Simulation summary

1. Sc3Ru2Ga [P4/mmm], (101)-oriented surface, 12.2 Å film: DFT-PBEsol specific surface energy 2.13 J/m2
2. MgCd7Si4 [P-43m]: SCAN (remark: doubtful) optical constant n at 589 nm 4.125, extinction coefficient at 589 nm 3.443, optical constant n at 193 nm 0.508
3. Pd9GaSn2 [I4mm], neutral palladium vacancy (VPd) (site 4 of 6), 24-atom cell: HSEsol N(E) within ~0.4 eV of EF 0.285 states/eV per atom
4. HgZn3STe3 [Amm2], (010)-oriented surface, 8.5 Å film: DFT-r2SCAN EA 4.81 eV
5. IrCu3 [P4/nmm], (100)-oriented surface, 4.0 Å film: DFT-r2SCAN N(E) within ~0.2 eV of EF 0.580 states/eV per atom
6. FePd6Au5 [Cmmm]: EAM (force field) bulk elastic modulus 180 GPa
7. PuIn [P4/mmm]: DFT-HSE06 magnetic moment per atom 2.86 μB/atom
8. LaTaGe [P4/nmm], (100) surface, 10.1 Å film: DFT-HSE06 computed band gap 0.00 eV